Simulation summary

Calculations on tetragonal Zr2TiHfO8 (space group P-42m, No. 111) (uniaxial strain ∥ [001]: +3%) with DFT-r2SCAN yield a me* of 2.60 m0.

Calculations on tetragonal NaRbHI (space group P4mm, No. 99) with DFT-PBE yield a volume of 35.1 Å^3/atom.

Calculations on tetragonal In3Au3N2Sb2 (space group P4mm, No. 99) with DFT-PBE yield a volume of 21.6 Å^3/atom.

With MACE-MPA-0 (machine-learned potential), we obtain for orthorhombic H2HgGeO4 (space group Pmc2_1, No. 26) (remark: without LO-TO splitting) an ω_max(Γ) of 2959 cm^-1.

With DFT-r2SCAN, we obtain for rhombohedral Hf2ZnMgO6 (space group R3, No. 146) (biaxial ε∥ = -2.4%, (0001) plane) (remark: doubtful) a hole eff. mass (directional harmonic avg.) of 2.023 m0 and a strain energy of 17.38 meV per atom.

Calculations on NiAgIn (space group P3m1) (+1% uniaxial strain along [1-100]) with CHGNet 0.3.0 (machine-learned potential) yield a strain energy of -0.348 meV per atom and a uniaxial stress (tension positive) of -0.484 GPa.

Calculations on LiScN2I2 (space group P21/c) with PET-MAD-S 1.6 (machine-learned potential) yield a bulk modulus K of 34 GPa.

Calculations on an isolated sheet of HfSSe with DFT-PBE yield a valence band maximum below the vacuum level of 5.82 eV.